- Sr3LaP3 (space group P213): r2SCAN + spin-orbit coupling intrinsic conductivity normalised by the relaxation time τ at 900 K 0.00087 ×10¹⁸ per Ω m s
- USb2O6 (space group C2/m, #12), p-type conduction: HSE06 + spin-orbit coupling 900 K Seebeck coefficient when doped to 1e+18 carriers per cubic centimeter 632 uV/K, 900 K Seebeck coefficient when doped to 1e+19 carriers per cubic centimeter 434 uV/K, 900 K Seebeck coefficient when doped to 1e+20 carriers per cubic centimeter 242 uV/K, 900 K Seebeck coefficient when doped to 1e+21 carriers per cubic centimeter 90 uV/K
- Cu3AsSe3S (space group Cm, #8): DFT (r2SCAN) vibrational free energy at 50 K 28 meV atom⁻¹, vibrational free energy at 100 K 23 meV atom⁻¹, vibrational free energy at 200 K 1 meV atom⁻¹, vibrational free energy at 298 K -31 meV atom⁻¹, vibrational free energy at 600 K -175 meV atom⁻¹, vibrational free energy at 1000 K -425 meV atom⁻¹
- trisilver arsenate (Ag3AsO4) (space group C2/c, #15): DFT (r2SCAN) (remark: without LO-TO splitting) top zone-centre optical mode 803 cm⁻¹
- RhSbS3 (space group Pnma), at 300 K: DFT (r2SCAN) cutoff frequency for 50% of the phonon heat transport in 100 nm grains 87 cm⁻¹, cutoff frequency for 90% of the phonon heat transport in 100 nm grains 176 cm⁻¹
- VSnMg2O6 (space group P1, #1): r2SCAN+U and HSE06 (remark: signs depend on the cell's orientation) piezo coefficient d21 -3.0 pC/N, piezo coefficient d22 1.8 pC/N, piezo coefficient d23 -0.5 pC/N, piezo coefficient d24 4.4 pC/N, piezo coefficient d25 -3.7 pC/N, piezo coefficient d26 6.1 pC/N
- potassium tetrahydrogallate (KGaH4) (space group Pnma, #62), p-type conduction: HSE06 + spin-orbit coupling 300 K Seebeck coefficient when doped to 1e+18 carriers per cubic centimeter 669 uV/K, 300 K Seebeck coefficient when doped to 1e+19 carriers per cubic centimeter 471 uV/K, 300 K Seebeck coefficient when doped to 1e+20 carriers per cubic centimeter 278 uV/K, 300 K Seebeck coefficient when doped to 1e+21 carriers per cubic centimeter 112 uV/K
- Ag2CdSiTe2Se2 (space group C2): r2SCAN+rVV10 first moment of the normalized silver partial phonon density of states 77 cm⁻¹, first moment of the normalized cadmium partial phonon density of states 89 cm⁻¹, first moment of the normalized silicon partial phonon density of states 331 cm⁻¹, first moment of the normalized tellurium partial phonon density of states 110 cm⁻¹, first moment of the normalized selenium partial phonon density of states 148 cm⁻¹
- PtGeSe4 (space group C2/m, #12), p-type conduction: r2SCAN + spin-orbit coupling (remark: The undoped crystal's own electrons and holes change the coefficient by 10 μV/K or more up to 10¹⁸ per cm³ at 600 K and up to 10¹⁹ at 900 K, and the second set's often at heavier doping and lower temperature too. Those values hang on the gap, and on giving electrons and holes the same relaxation time. r2SCAN usually makes a gap too narrow. HSE06 gives these bands a gap of 0.94 eV) 300 K Seebeck coefficient when doped to 1e+18 carriers per cubic centimeter 461 uV/K, 300 K Seebeck coefficient when doped to 1e+19 carriers per cubic centimeter 266 uV/K, 300 K Seebeck coefficient when doped to 1e+20 carriers per cubic centimeter 97 uV/K, 300 K Seebeck coefficient when doped to 1e+21 carriers per cubic centimeter 29 uV/K
- lithium metaantimonate (LiSbO3) (space group Pnna, #52): DFT (r2SCAN) maximum polar LO phonon wavenumber 792 cm⁻¹
- In2SiF6 (space group Fmmm): r2SCAN and r2SCAN+rVV10 maximum polar LO phonon wavenumber 822 cm⁻¹
- AlNiAgF6 (space group P-31c, #163): r2SCAN+U formation energy from the elements -2.73 eV per atom